According to optB88-vdW, C2F6Hg2O6Se2 [P-1, No. 2] (external pressure of 1.5 GPa) (remark: doubtful) has an effective mass of electrons of 1.02 mₑ.

According to r²SCAN, Sr2TeSeV4O16 [C2/m, No. 12] (remark: doubtful) has a harmonic average of the effective mass of holes over crystal directions of 2.513 mₑ.